Computed values

1. CuS2 in Pa-3, r2SCAN structure: r²SCAN + Boltzmann transport with a constant mean free path (remark: not checked against measurements) transverse orbital magnetoresistance ratio averaged over three axes for field times mean free path of 100 T nm 0.62 %, transverse orbital magnetoresistance ratio averaged over three axes for field times mean free path of 1000 T nm 18 %, longitudinal Lorentz-force magnetoresistance Δρ/ρ0 (three-axis mean, B × mean free path = 100 T nm) 0.19 %, longitudinal Lorentz-force magnetoresistance Δρ/ρ0 (three-axis mean, B × mean free path = 1000 T nm) 2.8 %
2. HfZrO₄ in Pc, monoclinic, Mg–N defect pair (Mg_{Hf}–N_{O}), polar orthorhombic phase, Hf and Zr in alternate (001) planes, charge +3, on the O site with 2 Hf at 2.04 to 2.13 Å and 1 Zr at 2.17 Å, atom: O with 1 N at 1.27 Å, 1 Mg at 2.16 Å and 1 Zr at 2.43 Å, 1.3 Å from the defect: r²SCAN ΔSCF (remark: such values missed their lab check) O 1s initial-state CLS vs. the equivalent site in defect-free bulk 4.55 eV
3. a-In–Ga–Zn–O with cation ratio In:Ga:Zn = 1:1:4, O atom (neighbours Ga at 1.83 Å (which has 4 O), Zn at 1.98 Å (4 O), In at 2.14 Å (5 O)), defect-free, quenched sample 3, 1 eV broadening, energy scale calibrated to ZnO's measured peak: r²SCAN with a full core hole (remark: such values missed their lab check; a learned potential made the glass) O K-edge NEXAFS peak position (5th of 5) 544.9 eV
4. CH₂OH/Al₃Sc(111) with mixed Al/Sc termination: r²SCAN+rVV10//rev-vdW-DF2 (remark: the same calculation in rev-vdW-DF2 missed its lab check) formation energy w.r.t. CH₄(g) + H₂O(g) + H₂(g) 0.90 eV
5. a-TiO₂ slab with 4.1 surface OH per nm², reaction O-[C3H9Si]* + HfCl4 → O-HfCl3* + [C3H9Si]Cl at a full inhibitor layer of (dimethylamino)trimethylsilane (bound by SiMe3(NMe2) + H* → SiC3H9* + C2H7N; 3.4 per nm²), 1.46 nm² cell: rev-vdW-DF2//r²SCAN+rVV10 (remark: not checked against measurements; one patch of a glass that a learned potential made; the top may be a constrained point on the way into the layer) ΔE‡ relative to the separated reactants 0.18 eV
6. TiO₂ in the rutile structure, (100) film clamped to the lattice of SnO2, space group Pnn2, the ideal rutile cell's axes: PBEsol (remark: the same calculation in r2SCAN+rVV10 missed its lab check; the cell is polar, so this may be a frozen ferroelectric's response; r2SCAN+rVV10 missed a lab check of how strain shifts anatase's soft mode; undoped rutile TiO2 comes out much too soft) soft-mode frequency along the a axis 153 1/cm, soft-mode frequency along the b axis 175 1/cm, ω_soft (E ∥ c) 285 1/cm, a-axis soft-mode contribution normalized to the a-axis ionic dielectric constant 0.41, relative weight of the soft mode in the phonon part of the permittivity (E ∥ b) 0.60, soft-mode fraction of the ionic dielectric constant along c 0.76
7. one Sb atom on free-standing monolayer 1T-ZrS2 with one S vacancy in the upper face, where it lands from above, in a periodic sheet of 47 atoms: HSE06+rVV10 on r²SCAN+rVV10 geometries top filled electronic level, measured from the vacuum level on the side where the atom sits -6.07 eV, LUMO energy referenced to vacuum at the atom-bearing face -5.30 eV
8. α-quartz SiO2 in P3221, Sb on Si's site, charge 0, spin 1/2, about C1 symmetry, nucleus: Sb with 4 O at 1.90 to 1.99 Å, part of the defect and with the most spin: HSE06 (remark: the isotropic part lacks core polarization) A_iso(¹²¹Sb) 9805 MHz, axial component (A∥ − A_iso)/2 of the antimony-121 hyperfine tensor 141 MHz
9. low-density amorphous InGaZnO₄ (4.75 g/cm³), H atom (neighbours In at 1.85 Å (which has 4 O); nearest O at 2.55 and 2.62 Å) with the most spin in its sphere at interstitial H (charge 0; as H on metal; nearest metals In at 1.8 Å, Ga at 3.0 Å, Ga at 3.6 Å, Zn at 3.6 Å and Zn at 4.3 Å): LAK on r²SCAN geometries (remark: a learned potential made the glass; the structure isn't a minimum in HSE06; this form is never the stable one in HSE06) local s spin magnetization inside the PAW sphere 0.226 electrons
10. adsorbed C atom on O-precovered Mo(110), O precoverage 6.2 × 10¹⁴ cm⁻², 1.12 nm² cell: rev-vdW-DF2 (remark: the layer rearranges into a higher form than its reference, and a lower one may exist) closest C(ads)–Mo(surf) contact 1.99 Å
11. a-In–Ga–Zn–O with cation ratio In:Ga:Zn = 2:1:2, O atom (bonded to 4 In; 3.21 Å from the defect) at interstitial H (charge +1; as a hydroxyl; nearest metals Zn at 2.5 Å, Zn at 2.5 Å, Zn at 2.5 Å, In at 2.6 Å and In at 2.7 Å): HSE06 on r²SCAN geometries (remark: such values missed their lab check; a learned potential made the glass; the structure isn't a minimum in HSE06) ¹⁷O quadrupolar coupling constant C_Q -2.83 MHz
12. diamond cubic Si in Fd-3m, interstitial Y, charge 0, spin 3/2, about Td symmetry, nucleus: Y with 10 Si at 2.56 to 2.84 Å, part of the defect and with the most spin: DD-PBE0 on HSE06 geometries (remark: hardly checked against measurements for such a metal; the ground state is unsure; probably depends on the cell's size; the orbital term is left out, and may be large; the isotropic part lacks core polarization) ⁸⁹Y isotropic hyperfine coupling constant 0.06 MHz, axial component b of the ⁸⁹Y hyperfine tensor (where A∥ = a + 2b) 0.00 MHz